A neutral O vacancy (next to 1 Hf and 2 Zr) in Hf2ZrTiO8 [Pm] (24-atom cell, from the pure elements) was studied in RPBE (remark: doubtful: it includes the strain energy of another functional's geometry), where its E_f equals 5.24 eV.
A neutral Al vacancy (site 1 of 3) in WAl5 [P6322] (36-atom cell, Al-rich) was studied in PET-MAD-S 1.6 (machine-learned potential), where its E_f equals 1.47 eV.